Calculated properties

With PBE+D3(BJ), we obtain for Nb2PAsS6 (Cm) (on the lattice of V2PAsS6) a computed bandgap energy of 0.00 eV.
Calculations on FeS (F-43m) with DFT (PBEsol) (remark: doubtful: it includes the strain energy of another functional's geometry) yield an energy difference ΔE with respect to the P63/mmc phase of 154.8 meV per atom.
Calculations on Ga3AlAs4 (Amm2) with PET-OMat-S+D3(BJ) (machine-learned potential) yield an energy relative to the ordered Pmm2 structure of -0.182 meV per atom.
Calculations on NiHgK2F6 (Fm-3m) with PBE+U yield a length of lattice vector a of 8.648 Å.